DFT results

Formula & Symmetry & Case & Method & Remark & Result \\
\hline
gadolinium and silicon co-doped monoclinic Hf$_{0.5}$Zr$_{0.5}$O$_2$ (P21/c) on 6.25% and 3.12% of cation sites respectively, with 1.56% of O sites vacant for charge compensation & - & stress-free, Zr$_{15}$Hf$_{14}$Gd$_2$SiO$_{63}$ SQS supercell, one configuration & r2SCAN+rVV10 & not checked against measurements & energy relative to the polar Pca21 phase -22.2 meV per formula unit \\
AlN(10-10) with NH$_2$ and H coadsorbed one per site on all first-layer Al and N atoms respectively & - & band of the antisymmetric N-H stretch of NH2 bonded to Al and Hf (one mode per cell) at the reacting site after the step N-H* + HfCl4 → N-HfCl3* + HCl, in-plane cell area of 0.9 nm² & DFT (PBEsol) & not checked against measurements; the product may have lower forms & infrared intensity (per cell, field normal to the surface) 0.2 km/mol \\
amorphous indium zinc oxide with an atomic In:Zn ratio of 1:2 & - & Zn atom (bonded to 4 O; 3.58 Å from the defect) at interstitial H (charge -1; as H on metal; nearest metals Zn at 1.6 Å, In at 2.0 Å, Zn at 2.3 Å, Zn at 2.8 Å and In at 3.3 Å) & DFT (r2SCAN) & not checked against measurements; a learned potential made the glass; usually not the lowest form at this charge; without the cell's charged background, about 0.2 eV higher per unit of positive charge; with the core hole its sign may differ & initial-state Zn 1s binding-energy shift (relative to its element's mean in the defect-free film) -0.39 eV; initial-state Zn 1s binding-energy shift (relative to the same atom without the defect) 0.02 eV \\
AlNi & Pm-3m & free-standing 0.72 nm thick (100) film, 5 atomic planes, Al termination on each side, ordered N adsorption on the top surface at 6.1 atoms nm⁻², [011] transport at 300 K & PBEsol on rescaled r2SCAN geometries & not checked against measurements; for the clean film: a slightly lower magnetic state may exist & ratio to the clean film's ballistic conductance (along the same crystal direction) 0.648 \\
aqueous conversion of [Co(C2H7NO)(H2O)4]²⁺ (octahedral, quartet, ligand bound by 1 alcohol OH and 1 amine N, protonated at coordinated alcohol O) to [Co(C2H7NO)(H2O)5]²⁺ (octahedral, quartet, ligand bound by 1 amine N, protonated at alcohol O) & - & balanced by liquid water; ligand, in any protonation state: ethanolamine & PBE0-D3(BJ)/SMD//B3LYP-D4 with no outer waters & not checked against measurements & standard Gibbs energy change at 25 °C 19.9 kJ/mol \\
the reaction W((CH3)3CN)* → W* + (CH3)3CN* on W(110) & - & - & optB88-vdW//rev-vdW-DF2 & this method puts whole depositions too far uphill; a bond is so stretched that an adsorbate may be little more than its pieces; a ligand is bound by another atom than usual & reaction energy (each species adsorbed separately) -0.19 eV \\
dissociation of adsorbed CH$_3$C into adsorbed CH$_3$ and adsorbed C on the Si-terminated (112) surface of tetragonal MoSi$_2$ & - & - & rev-vdW-DF2 & - & C-C distance in the transition state (breaking bond) 2.11 Å; magnitude of the transition state's imaginary frequency (rigid slab) 451 cm-1; net Bader charge on the adsorbate in the transition state -1.92 e; zero-point correction to the forward barrier -0.11 eV \\
IrSi & Pnma & Ir-Si divacancy & DFT (r2SCAN) & not checked against measurements; the perfect crystal would probably distort at 0 K; a lower path may exist; the crystal distorts easily, so it may depend on the cell & migration volume (along b) -4.2 Å³; Vineyard attempt frequency (along b) 86 THz; magnitude of the saddle's imaginary frequency (along b) 1.9 THz \\
wurtzite ZnO with Ca on 8.33% of the cation sites & - & (0001) film at -3% biaxial strain, one quasi-random Zn44Ca4O48 cell, single domain & DFT (r2SCAN) & not checked against measurements & elastic constant C11 199 GPa; elastic constant C12 131 GPa; elastic constant C13 122 GPa; elastic constant C33 251 GPa; elastic constant C44 28 GPa \\
reduced-density amorphous InGaZnO$_4$ (ρ = 4.75 g cm⁻³) & - & O atom (bonded to 2 In, 1 Ga and 1 Zn; 2.71 Å from the defect) at an O vacancy holding one H (charge -1; as H on metal; the missing O was bonded to 2 In, 1 Ga and 1 Zn; nearest metals Ga at 1.7 Å, Zn at 2.6 Å, In at 2.6 Å, In at 3.0 Å and Zn at 3.4 Å) & HSE06 on r2SCAN geometries & such values missed their lab check; a learned potential made the glass; it may ionize in a larger cell; metals trap two of the electrons, and in HSE06 such forms are almost never as stable as charge +1; includes a lasting rearrangement of the glass; the sign means little, as η is near 1 & quadrupole coupling C_Q of ¹⁷O -2.74 MHz \\
intermediate 1 for H$_3$PO$_4$-assisted Si-N hydrolysis of SiH(OH)$_2$-NHSiH$_3$ (Si3N4 cluster model) in water & - & 3 further explicit waters, etchant at 1 mol/L, associative path; at this point: adduct & B3LYP-D4/C-PCM & - & Si-N distance (bond to the leaving group) 1.978 Å \\
reaction Ru(C6H6)(chd)* → Ru(cyclo[CCHCHCHCHCH])(chd)* + H* on Ru(0001) precovered with 7.5 H per nm² & - & 1.59 nm² cell, chd: 1,3-cyclohexadiene & rev-vdW-DF2 & - & C-H distance in the transition state (breaking bond) 1.55 Å; magnitude of the transition state's imaginary frequency (rigid slab) 826 cm-1; net Bader charge on the adsorbate in the transition state -0.13 e; zero-point correction to the forward barrier -0.15 eV \\